Computed values

r2SCAN meta-GGA predicts that delafossite ScCuO2 in No. 166 (temperature: 300) has a r2SCAN phonon thermal conductivity κph in the direction of poorest heat conduction at room temperature of 19.50 W/mK, a mean κ_lat at room temperature with no phonon–isotope scattering (r2SCAN phonon BTE) of 23.38 W/mK, a mean fractional phonon linewidth at room temperature from r²SCAN Boltzmann transport calculations of 1.7 %, a fraction of the phonon thermal conductivity carried by interband tunneling at room temperature (r2SCAN BTE) of 1 %, a proportion of heat-carrying phonon scattering due to four-phonon interactions in an r2SCAN BTE calculation at room temperature of 18 % and a r2SCAN BTE mean free path Λ50 at 50% thermal conductivity accumulation at room temperature of 87.5 nm.